Simulation summary

HSE06 run on NiCu2Sn4 [C2/m], (010) surface, 6.2 Å film finished: workfunction = 4.41 eV
r2SCAN+SOC run on Ru2TaTi3 [P4/mmm, tetragonal], (110) surface, t_film = 6.5 Å finished: workfunction = 4.42 eV
PBEsol run on AuSnAs, (11-20) film, about 8 Å thick (on the ordered crystal's own axes) finished: workfunction = 4.60 eV
r2SCAN run on FeGeOS [P212121, orthorhombic], (010) surface, t_film = 3.6 Å (remark: doubtful) finished: workfunction = 4.94 eV
PBEsol run on Co6Sn6Ti [P6/mmm, hexagonal], (10-11) surface, t_film = 4.0 Å finished: workfunction = 4.50 eV
r2SCAN run on CrW5 [C2/m, monoclinic], (110) surface, t_film = 8.9 Å finished: workfunction = 3.98 eV
r2SCAN+D3(BJ)-ATM run on In2NY6 [Fm-3m, cubic], (111) surface, t_film = 16.6 Å finished: workfunction = 3.57 eV
PBEsol run on FeSn, film with its surfaces parallel to the (10-11) planes, approx. thickness 8 Å, In instead of the outermost Sn finished: workfunction = 4.28 eV
vdW-DF-cx run on CaGe2NiSi [I4mm, tetragonal], (100) surface, t_film = 6.3 Å finished: workfunction = 4.21 eV
r2SCAN+SOC run on C2HfSb2Sc3 [P3m1, trigonal], (11-20) surface, t_film = 8.4 Å finished: workfunction = 3.68 eV
r2SCAN run on MgNY3, film with its surfaces parallel to the (10-10) planes, ~8 Å thick ({211} of the parent cubic lattice), outermost Y replaced by Lu finished: workfunction = 3.05 eV
HSE06 run on CoHf5Ru4 [P4/mmm, tetragonal], (110) surface, t_film = 9.1 Å finished: workfunction = 4.40 eV
r2SCAN+D3(BJ)-ATM run on AlIn2Sc5 [I4/mmm, tetragonal], (100) surface, t_film = 8.9 Å finished: workfunction = 3.54 eV
r2SCAN+rVV10 run on Zr2TiTe6 [C2/m], sheet, 1 layer finished: workfunction = 4.98 eV
HSE06+D3(BJ) run on NiSe [R-3m, rhombohedral], nanosheet, N = 2 layers finished: workfunction = 5.02 eV
BEEF-vdW run on Au3PdSn6 [P21/c, monoclinic], (001) surface, t_film = 14.4 Å (remark: doubtful: the cells may differ in a second way, such as a distortion that only some of them made, so their differences needn't come from the stated change) finished: workfunction = 4.35 eV
r2SCAN run on Ru2CoNi2Al3 [R3m], (11-20) surface, 10.2 Å film finished: workfunction = 4.85 eV
HSE06 run on Ag2AsBaBi [P4/nmm, tetragonal], (100) surface, t_film = 9.4 Å finished: workfunction = 3.75 eV
HSE06 run on AuAgIn [I4mm], (110) surface, 4.5 Å film (remark: doubtful) finished: workfunction = 4.15 eV
PBEsol run on N2Pt, film with its surfaces parallel to the (001) planes, approx. thickness 12 Å, Sb instead of the outermost N finished: workfunction = 3.84 eV
rev-vdW-DF2 run on YPd2Sn, (110) film, about 7 Å thick, with Au for the outermost Pd finished: workfunction = 4.14 eV
PBEsol run on GaScTa [P4/nmm, tetragonal], (001) surface, t_film = 14.9 Å finished: workfunction = 3.59 eV
r2SCAN run on BaIr2 [P4332, cubic], (001) surface, t_film = 5.0 Å finished: workfunction = 3.10 eV
r2SCAN run on Co5NiRh [R3m, rhombohedral], (11-20) surface, t_film = 3.8 Å finished: workfunction = 4.33 eV
HSE06 run on GeSiSn2 [P-3m1, trigonal], (10-10) surface, 14.6 Å thick hydrogen-passivated film finished: workfunction = 4.14 eV
r2SCAN+SOC run on Zr3PtCu2Al3 [P-62m], (10-10) surface, 11.4 Å film finished: workfunction = 3.28 eV
r2SCAN run on Ga3Sr2 [Cmcm, orthorhombic], (001) surface, t_film = 6.5 Å finished: workfunction = 2.89 eV
r2SCAN run on Au5Zn2Al2 [C2/m], (001) surface, 10.4 Å film finished: workfunction = 4.51 eV
r2SCAN+SOC run on Al2Pd5 [C2/c, monoclinic], (001) surface, t_film = 7.1 Å finished: workfunction = 4.52 eV
r2SCAN+D3(BJ) run on Al5NbRh4 [P4/mmm, tetragonal], (110) surface, t_film = 8.3 Å finished: workfunction = 4.69 eV
r2SCAN run on CoMn2Zn, film with its surfaces parallel to the (110) planes, approx. thickness 8 Å, Hg instead of the outermost Zn (remark: doubtful) finished: workfunction = 4.44 eV
PBEsol run on AlIn8, film with its surfaces parallel to the (100) planes, approx. thickness 10 Å, Pb instead of the outermost In finished: workfunction = 3.77 eV